Compound  Space group  experiment  Method  B_0 [GPa]
InSbSe₃  P2₁/m, #11  -  PBEsol  31
MgO  Pm-3m  MgO (phase not stated): bulk modulus = 156 GPa (isothermal, Murnaghan fit to 94.1 GPa, diamond anvil compression)  AFQMC  166
Al2CO  I-42d  -  PET-OMAD-S (machine-learned potential)  158
zirconium tungsten carbide Zr₅WC₃  P3m1, #156  -  MACE-MPA-0 (machine-learned potential)  119